Calculations on an O atom (in O3; bonded to O, and to Si of the surface) of reacted O3 (turned into ClO3 (with Cl from the slab, on Si)) on α-cristobalite SiO2(101) with 4.9 Cl per nm² (coverage 0.61 per nm²) with r²SCAN ΔSCF on r²SCAN+rVV10 geometries (remark: not checked against measurements; other products may be lower) yield an initial-state part of the O 1s shift (relative to O bonded to O in gaseous O3) of -1.03 eV.
Calculations on an O atom (bonded to 2 Si at 1.61 to 1.65 Å with an angle of 153°; 3.5 Å from the defect's centre; 0.4 Å into the amorphous SiO2 from the interface) at a Si dangling bond (backed by three Si) (charge 0; spin moment 1 μB; 0.8 Å into the Si from the interface) in a stack of SiO2 on Si(001) with PBEsol ΔSCF on HSE06 geometries (remark: atoms' shifts narrowly missed their lab check; one small model of the interface) yield an initial-state part of the O 1s shift (relative to the same atom without the defect) of 0.01 eV and a final-state (screening) part of the O 1s shift (relative to the same atom without the defect) of -0.02 eV.
Calculations on a surface O atom (bonded to Mo of the adsorbate; 3.4 Å above the adsorbate-free surface's top heavy atom) beside reacted MoF6 (split into F5MoO (with O from the slab, on In) and F (on In)) on In₂O₃(111) (bixbyite, clean surface) (surface coverage 0.56 nm⁻²) with r²SCAN ΔSCF on r²SCAN+rVV10 geometries (remark: its lab check passed, but had no case like this; other products may be lower) yield an initial-state part of the O 1s shift (relative to the substrate's own line) of 2.35 eV.
With r²SCAN ΔSCF on r²SCAN+rVV10 geometries, we obtain for a surface O atom (bonded to 2 H and 2 La; donating an H bond to F, donating an H bond to O; 0.2 Å above the adsorbate-free surface's top heavy atom) beside the adsorbed product of the step O-H* + WF6 → O-WF5* + HF on hydroxylated hexagonal La2O3(0001), with 10.0 OH per nm² (coverage 0.83 per nm²) (remark: its lab check passed, but had no case like this; one of several forms of this termination; the surface is metastable, as it has a lower form; the substrate's O line converged slowly; the product may have lower forms) an initial-state part of the O 1s shift (relative to the substrate's own line) of 2.13 eV.
With r²SCAN ΔSCF on r²SCAN+rVV10 geometries, we obtain for an O atom (bonded to O, and to Ga and In of the surface) of intact adsorbed O2 on clean (110) surface of In₀.₅Ga₀.₅As (surface coverage 0.69 nm⁻²) (remark: not checked against measurements; the alloy is an ordered stand-in; a bond of the surface opens) an initial-state part of the O 1s shift (relative to O bonded to 2 H in gaseous H2O) of 1.71 eV.
With PBEsol ΔSCF on HSE06 geometries, we obtain for an O atom (bonded to 4 Zr at 2.04 to 2.30 Å; 2.4 Å from the defect's centre; 6.0 Å into the amorphous ZrO2 from the other interface) at an O vacancy (charge +1; spin moment 1 μB; 5.7 Å into the amorphous ZrO2 from the interface) in a stack of ZrO₂ on Al₂O₃ (both amorphous) (remark: atoms' shifts narrowly missed their lab check; one small model of the interface) an initial-state part of the O 1s shift (relative to the same atom without the defect) of 0.44 eV and a final-state (screening) part of the O 1s shift (relative to the same atom without the defect) of -0.03 eV.
Calculations on an O atom (bonded to H and C) of intact adsorbed HCOOH on clean (110) surface of InP (surface coverage 0.68 nm⁻²) with r²SCAN ΔSCF on r²SCAN+rVV10 geometries (remark: not checked against measurements) yield an initial-state part of the O 1s shift (relative to O bonded to H and C in gaseous HCOOH) of 0.63 eV.
Calculations on an O atom (in C3CoNO4; bonded to C; O-C 1.13 Å) of reacted Co(CO)3(NO) (split into C2CoNO3 (on Ir) and CO (on Ir and O)) on Ir(111)-(2×2) with 0.25 ML of O in fcc sites (surface coverage 0.98 nm⁻²) with r²SCAN ΔSCF on r²SCAN+rVV10 geometries (remark: not checked against measurements; other products may be lower) yield an initial-state part of the O 1s shift (relative to O bonded to C in gaseous Co(CO)3(NO), after adding the adsorbate-free surface's work function) of 0.63 eV.
Calculations on an O atom (bonded to C, and to Ge of the surface) of intact adsorbed EtCOOH on bare Ge(100), with buckled dimers (p(2×2)) (coverage 0.78 per nm²) with r²SCAN ΔSCF on r²SCAN+rVV10 geometries (remark: not checked against measurements) yield an initial-state part of the O 1s shift (relative to O bonded to C in gaseous EtCOOH) of 2.37 eV.
Calculations on a surface O atom (bonded to 2 Zn, and to Cl of the adsorbate; 1.6 Å below the adsorbate-free surface's top heavy atom) beside reacted ClF3 (split into ClF2 (on O and Zn) and F (on Zn)) on fluorinated wurtzite ZnO(10-10), with 11.9 F per nm² (coverage 0.75 per nm²) with r²SCAN ΔSCF on r²SCAN+rVV10 geometries (remark: its lab check passed, but had no case like this; the surface is metastable, as it has a lower form; other products may be lower) yield an initial-state part of the O 1s shift (relative to the substrate's own line) of 2.14 eV.
With PBEsol ΔSCF on HSE06 geometries, we obtain for an O atom (bonded to 1 C at 1.18 Å; bonded to the added C; 2.0 Å into the amorphous SiO2 from the interface) at interstitial C (charge -1; spin moment 1 μB; 1.1 Å into the amorphous SiO2 from the interface) in a stack of 4H-SiC(11̄00)/SiO₂ interface structure (remark: atoms' shifts narrowly missed their lab check; one small model of the interface; includes a wider rearrangement of the stack; atoms move off their sites) an initial-state part of the O 1s shift (relative to the same atom without the defect) of -0.05 eV and a final-state (screening) part of the O 1s shift (relative to the same atom without the defect) of -0.19 eV.
With r²SCAN ΔSCF on r²SCAN+rVV10 geometries, we obtain for an O atom (in CHO2; bonded to C, and to Y of the surface) of reacted HCOOH (split into CHO2 (on Y) and H (on O)) on Y₂O₃(111) (bixbyite, clean surface) (surface coverage 0.52 nm⁻²) (remark: its lab check passed, but had no case like this; other products may be lower) an initial-state part of the O 1s shift (relative to the substrate's own line) of 1.86 eV.